Computed values

We ran HSE06 on r2SCAN geometries on an O atom (bonded to 1 In, 1 Ga and 2 Zn; 3.55 Å from the defect) at an O vacancy (charge +2; the missing O was bonded to 1 Ga and 2 Zn; nearest metals Zn at 2.1 Å, Zn at 3.1 Å, Zn at 3.3 Å, Zn at 3.4 Å and In at 3.4 Å) in low-density a-InGaZnO4 (ρ = 5.24 g/cm³) (remark: such values missed their lab check; a learned potential made the glass; includes a lasting rearrangement of the glass) and found that its nuclear quadrupole coupling constant C_Q of ¹⁷O is 4.59 MHz. We ran DFT-r2SCAN on an In atom (with a share of the trapped electrons; neighbours O at 2.12, 2.19, 2.39 and 2.42 Å; nearest metal In at 3.10 Å; 1.85 Å from the defect) at an O vacancy (charge 0; the missing O was bonded to 3 In; nearest metals In at 1.8 Å, In at 1.9 Å, In at 2.5 Å, In at 3.2 Å and Zn at 3.5 Å) in amorphous mixed oxide of indium, gallium and zinc in the atomic proportions 2:1:2 (remark: such values missed their lab check, which had only other elements; a learned potential made the glass) and found that its nuclear quadrupole interaction constant C_Q(¹¹⁵In) is 254 MHz and its EFG asymmetry parameter η is 0.33. We ran r2SCAN ΔSCF on r2SCAN+rVV10 geometries on a surface O atom (bonded to 3 Al, and to Zr of the adsorbate; 0.1 Å below the adsorbate-free surface's top heavy atom; one of 3 alike) beside intact adsorbed Zr(NMe2)4 on pristine α-Al2O3(0001) (coverage 0.73 per nm²) (remark: its lab check passed, but had no case like this) and found that its O 1s core-level binding energy (CLBE, from the surface's pre-adsorption vacuum level, aligned to one measured peak) is 535.68 eV, its O 1s chemical shift referenced to the substrate's own O 1s line is 0.34 eV, its O 1s XPS shift due to initial-state effects, measured from the substrate's own peak is 0.42 eV and its final-state relaxation term in BE(O 1s) − BE(substrate O 1s) is -0.08 eV. We ran r2SCAN ΔSCF on r2SCAN+rVV10 geometries on a C atom (in a molecule with no bond to the surface; bonded to 2 H and 2 C; one of 4 alike) of intact adsorbed HexSH on α-cristobalite SiO2(101) with 4.9 single silanols per nm² (coverage 0.61 per nm²) (remark: its lab check passed, but had no case like this) and found that its C 1s core-level binding energy (CLBE, from the surface's pre-adsorption vacuum level, aligned to one measured peak) is 289.87 eV. We ran one-shot HSE06 on r2SCAN+rVV10 orbitals and geometries on a free-standing HfO2 slab (parent phase: polar orthorhombic Pca21, orientation: (010), cation layers: 2) (polar axis c, with 2 H2O taken up on each face per 26 Å² cell) (remark: not checked against measurements; sensitive to the arrangement of H) and found that its shift in bulk-based ionization potential from the bare-slab value (averaged over both surfaces) is -0.48 eV. We ran RPBE on an isolated Sb adatom on the clean (010) surface of NiSi (space group Pnma, shortest axis b) (including any reaction with the surface) (remark: the same calculation in r2SCAN+rVV10 missed its lab check; may include a change of the surface itself; it reacts with the surface, and a lower structure may well be missing; the thin slab distorts; the surface is metastable, as it has a lower form) and found that its energy released on adsorbing a free atom from vacuum (positive if exothermic) is 3.14 eV. We ran PBE0-D3(BJ)/SMD//B3LYP-D4 with no outer waters on the complexation of aqueous [NbO(OH)3(H2O)2] by H3PO4 to form [NbO(H2PO4)(OH)2(H2O)2] with loss of H2O (ligand, in any protonation state: phosphate) (remark: not checked against measurements, and ωB97M-V/SMD's mean absolute error on binding constants is 8.1 log units) and found that its log K at 25 °C is 6.9. When Cl atom transfer from adsorbed AlH(CH3)2Cl to the Al-terminated RuAl(100) surface, leaving AlH(CH3)2* is calculated with r2SCAN+rVV10//rev-vdW-DF2 (remark: this method puts whole depositions too far uphill), the reaction energy with each species adsorbed separately is 0.07 eV. We ran r2SCAN+rVV10 on non-polar orthorhombic (Pbcn) HfO2 with Ce on 12.5% of the cation sites (stress-free, one quasi-random Hf28Ce4O64 cell) and found that its mean q_B(Ce) is 2.43 e, its mean q_B(Hf) is 2.74 e and its mean q_B(O) is -1.35 e. When boron incorporated substitutionally at one site in the highest atomic plane of the stepped ruthenium (10-15) surface is calculated with BEEF-vdW on rescaled rev-vdW-DF2 geometries (remark: the same calculation in rev-vdW-DF2 missed its lab check on pure metals), the ΔE_sub (B from BH3(g) − 3/2 H2(g), Ru to Ru(s)) is -1.04 eV and the energy change on moving the impurity to this site from an equivalent site 3.9 Å below the surface is -2.09 eV. When antipolar orthorhombic (Pbca) ZrO2 with Sc on 6.25% of the cation sites and compensating vacancies on 1.56% of the O sites (stress-free, one quasi-random Zr30Sc2O63 cell) is calculated with r2SCAN+rVV10, the mean q_B(Sc) is 2.11 e, the mean q_B(Zr) is 2.69 e and the mean q_B(O) is -1.35 e. When a parallel bilayer of MoS2 midway between AbA BcB and AbA CaC stacking (at -2% biaxial strain, sites lettered from the bottom, anions in capitals) is calculated with r2SCAN+rVV10 (remark: not checked against measurements), the energy relative to AbA BcB stacking is 13.25 meV per unit cell and the interlayer gap Δz between the interfacial atomic planes is 3.242 Å.